First-principles data

| compound | space group | case | theory | change in total cell magnetization due to one vacancy [μB] |
|---|---|---|---|---|
| monoclinic B2 Mg1 O6 Pb2 | C2/m | neutral O monovacancy | r2SCAN | 0.00 |
| trigonal As1 Ni1 O3 | P-31m | neutral Ni monovacancy | r2SCAN+U | 1.96 |
| orthorhombic C2 Ga1 V4 | Cmcm | neutral C monovacancy | r2SCAN | 0.28 |
| tetragonal Cs1 P1 Zn1 | P4/nmm | neutral Zn monovacancy | r2SCAN | 0.00 |